DFT results

Compound; Space group; Case; Theory; Remark; Result
added Ni atom in a-GeS2; -; charge state q = 0, lowest-energy site per supercell, averaged over supercells; r²SCAN; "not checked against measurements; a learned potential made the glass; the guest binds to a flaw of the glass in some cells; the glass settled further in some cells"; "dissolution energy relative to bulk Ni -0.27 eV; insertion energy relative to an isolated Ni atom -4.87 eV"
molybdenum silicide (Mo3Si); Pm-3n, cubic; germanium at the molybdenum position (Ge(Mo)), chemical-potential range limited by precipitation of the pure elements or by vacancies forming spontaneously, without other compounds as competing phases; PBEsol on r2SCAN geometries; not checked against measurements; "Ge impurity formation energy in the Mo-rich limit, referenced to bulk Ge 1.91 eV; Ge impurity formation energy in the Si-rich limit, referenced to bulk Ge 1.42 eV"